First-principles data

step H$_2$O* → OH* + H* on hfac-precovered Ru(0001) (1.3 hfac/nm²), 1.59 nm² cell, hfac: hexafluoroacetylacetonate by RPBE//rev-vdW-DF2 (remark: the barrier may be too high, as the path starts above the reactants' lowest state; any barrier to entering the layer is left out) => E$_a$,app (from the gas-phase reactant) 0.77 eV